{"formula": "Pt(111) with adsorbed SiH4 and no other surface species or termination layer", "case": "coverage 0.94 per nm², reacted: split into SiH (on Pt) and 3 × H (on Pt), 3 Si-H bonds opened", "xc": "r2SCAN+rVV10", "closest bonding distance of adsorbate Si to surface Pt [Å]": 2.27, "closest bonding distance of adsorbate H to surface Pt [Å]": 1.84}
{"formula": "cyclo[C(CH3)(SiH2)CHCHCHCH] on Si-terminated PtSi(011) (axes b < a < c)", "xc": "rev-vdW-DF2", "shortest interfacial Si–Pt bond, adsorbate Si to surface Pt [Å]": 2.42, "shortest interfacial C–Si bond, adsorbate C to surface Si [Å]": 1.96, "maximum C–C bond distance in the adsorbate [Å]": 1.57, "adsorbate C–Si bond length [Å]": 1.90, "adsorbate Si–H bond length [Å]": 1.50}